Computed values

amorphous Ga-Zn oxide (Ga:Zn = 1:1), H atom (of a hydroxyl; nearest O at 0.984 and 1.69 Å; its O has Ga at 1.93 Å (which has 5 O), Zn at 2.04 Å (5 O)) at interstitial H (charge -1; as a hydroxyl; nearest metals Zn at 2.6 Å, Ga at 2.6 Å, Zn at 2.7 Å, Zn at 2.8 Å and Ga at 2.9 Å)
functional: LAK on r2SCAN geometries
remark: such values missed their lab check, which had only other elements; a learned potential made the glass; metals trap two of the electrons
electric quadrupole coupling constant C_Q of the ²H nucleus: 0.227 MHz
quadrupolar asymmetry parameter ηQ: 0.05

a-GaZnO (Ga:Zn = 2:1), H atom (neighbours Ga at 1.64 Å (which has 4 O), Ga at 1.73 Å (4 O); nearest O at 2.33 and 2.53 Å) at an O vacancy holding one H (charge -1; as H on metal; the missing O was bonded to 3 Ga; nearest metals Ga at 1.5 Å, Ga at 2.0 Å, Zn at 2.7 Å, Ga at 2.8 Å and Zn at 3.4 Å)
functional: r2SCAN
remark: such values missed their lab check, which had only other elements; a learned potential made the glass; metals trap two of the electrons
electric quadrupole coupling constant C_Q of the ²H nucleus: 0.081 MHz
quadrupolar asymmetry parameter ηQ: 0.28

amorphous In-Zn oxide (In:Zn = 5:1), H atom (neighbours In at 1.78 Å (which has 4 O), In at 2.20 Å (4 O); nearest O at 2.59 and 2.85 Å) at an O vacancy holding one H (charge +1; as H on metal; the missing O was bonded to 3 In; nearest metals In at 2.1 Å, In at 2.3 Å, In at 2.4 Å, Zn at 3.1 Å and In at 3.8 Å)
functional: r2SCAN
remark: such values missed their lab check, which had only other elements; a learned potential made the glass
electric quadrupole coupling constant C_Q of the ²H nucleus: 0.058 MHz
quadrupolar asymmetry parameter ηQ: 0.19

a-GaZnO (Ga:Zn = 5:1), H atom (neighbours Ga at 1.60 Å (which has 3 O), Ga at 1.77 Å (4 O); nearest O at 2.39 and 2.66 Å) at an O vacancy holding one H (charge +1; as H on metal; the missing O was bonded to 3 Ga; nearest metals Ga at 1.9 Å, Ga at 2.0 Å, Ga at 2.3 Å, Ga at 3.4 Å and Ga at 3.4 Å)
functional: r2SCAN
remark: such values missed their lab check, which had only other elements; a learned potential made the glass
electric quadrupole coupling constant C_Q of the ²H nucleus: 0.105 MHz
quadrupolar asymmetry parameter ηQ: 0.07

amorphous InGaZnO4, H atom (neighbours Ga at 1.54 Å (which has 3 O); nearest O at 2.39 and 2.78 Å) at an O vacancy with one H 2.3 Å away (charge -1; as H on metal; the missing O was bonded to 1 In and 2 Ga; the metals nearest to the vacant site are Ga at 1.5 Å, Zn at 1.6 Å, Zn at 2.3 Å, Ga at 2.5 Å and Ga at 3.0 Å)
functional: HSE06 on r2SCAN geometries
remark: such values missed their lab check, which had only other elements; a learned potential made the glass; metals trap two of the electrons, and in HSE06 such forms are almost never as stable as charge +1
electric quadrupole coupling constant C_Q of the ²H nucleus: 0.077 MHz
quadrupolar asymmetry parameter ηQ: 0.09

a-In–Ga–Zn–O with cation ratio In:Ga:Zn = 1:3:6, H atom (neighbours Ga at 1.58 Å (which has 3 O), Zn at 2.02 Å (3 O), Zn at 2.15 Å (4 O); nearest O at 2.37 and 2.72 Å) at an O vacancy holding one H (charge -1; as H on metal; the missing O was bonded to 1 Ga and 3 Zn; nearest metals Ga at 1.8 Å, Zn at 2.0 Å, Zn at 2.0 Å, Zn at 2.6 Å and In at 3.3 Å)
functional: HSE06 on r2SCAN geometries
remark: such values missed their lab check, which had only other elements; a learned potential made the glass; it may ionize in a larger cell; metals trap two of the electrons, and in HSE06 such forms are almost never as stable as charge +1
electric quadrupole coupling constant C_Q of the ²H nucleus: 0.072 MHz
quadrupolar asymmetry parameter ηQ: 0.30

amorphous In-Ga oxide (In:Ga = 3:1), H atom (neighbours Ga at 1.86 Å (which has 4 O), In at 1.96 Å (5 O), In at 2.20 Å (5 O); nearest O at 2.46 and 2.52 Å) at an O vacancy holding two H (charge +2; as one H on metal and a hydroxyl; the missing O was bonded to 3 In and 1 Ga; nearest metals Ga at 2.0 Å, In at 2.1 Å, In at 2.2 Å, In at 2.4 Å and In at 3.6 Å)
functional: r2SCAN
remark: such values missed their lab check, which had only other elements; a learned potential made the glass
electric quadrupole coupling constant C_Q of the ²H nucleus: -0.025 MHz
quadrupolar asymmetry parameter ηQ: 0.79

a-InGaO (In:Ga = 1:2), H atom (of a hydroxyl; nearest O at 0.986 and 1.77 Å; its O has Ga at 2.00 Å (which has 5 O), In at 2.19 Å (5 O), In at 2.40 Å (6 O)) at interstitial H (charge +1; as a hydroxyl; nearest metals Ga at 2.5 Å, In at 2.6 Å, Ga at 2.6 Å, In at 2.7 Å and In at 2.9 Å)
functional: r2SCAN
remark: such values missed their lab check, which had only other elements; a learned potential made the glass
electric quadrupole coupling constant C_Q of the ²H nucleus: 0.228 MHz
quadrupolar asymmetry parameter ηQ: 0.01

a-InGaO (In:Ga = 1:5), H atom (neighbours Ga at 1.67 Å (which has 3 O), In at 1.93 Å (5 O); nearest O at 2.48 and 2.51 Å; H at 1.89 Å) at an O vacancy holding two H (charge 0; as two H on metals; the missing O was bonded to 1 In and 2 Ga; nearest metals Ga at 1.6 Å, Ga at 2.1 Å, In at 2.4 Å, Ga at 3.2 Å and Ga at 3.6 Å)
functional: HSE06 on r2SCAN geometries
remark: such values missed their lab check, which had only other elements; a learned potential made the glass
electric quadrupole coupling constant C_Q of the ²H nucleus: 0.052 MHz
quadrupolar asymmetry parameter ηQ: 0.85

a-In–Ga–Zn–O with cation ratio In:Ga:Zn = 1:4:1, H atom (of a hydroxyl; nearest O at 1.008 and 1.56 Å; its O has Ga at 1.83 Å (which has 4 O), Zn at 2.01 Å (5 O)) at interstitial H (charge +1; as a hydroxyl; nearest metals Ga at 2.3 Å, Ga at 2.4 Å, Zn at 2.5 Å, Zn at 2.6 Å and Ga at 3.1 Å)
functional: HSE06 on r2SCAN geometries
remark: such values missed their lab check, which had only other elements; a learned potential made the glass
electric quadrupole coupling constant C_Q of the ²H nucleus: 0.168 MHz
quadrupolar asymmetry parameter ηQ: 0.18

a-In–Ga–Zn–O with cation ratio In:Ga:Zn = 2:1:2, H atom (of a hydroxyl; nearest O at 0.969 and 2.34 Å; its O has Zn at 1.99 Å (which has 4 O), Ga at 2.05 Å (6 O), Zn at 2.08 Å (5 O)) at interstitial H (charge +1; as a hydroxyl; nearest metals Zn at 2.3 Å, Ga at 2.5 Å, Zn at 2.5 Å, In at 2.7 Å and Ga at 2.9 Å)
functional: HSE06 on r2SCAN geometries
remark: such values missed their lab check, which had only other elements; a learned potential made the glass
electric quadrupole coupling constant C_Q of the ²H nucleus: 0.291 MHz
quadrupolar asymmetry parameter ηQ: 0.06

a-In–Ga–Zn–O with cation ratio In:Ga:Zn = 5:1:6, H atom (of a hydroxyl; nearest O at 0.971 and 2.31 Å; its O has In at 2.18 Å (which has 5 O), In at 2.22 Å (6 O), In at 2.55 Å (6 O)) at interstitial H (charge +1; as a hydroxyl; nearest metals In at 2.6 Å, In at 2.7 Å, In at 2.7 Å, Zn at 2.9 Å and Ga at 2.9 Å)
functional: HSE06 on r2SCAN geometries
remark: such values missed their lab check, which had only other elements; a learned potential made the glass; includes a lasting rearrangement of the glass
electric quadrupole coupling constant C_Q of the ²H nucleus: 0.289 MHz
quadrupolar asymmetry parameter ηQ: 0.03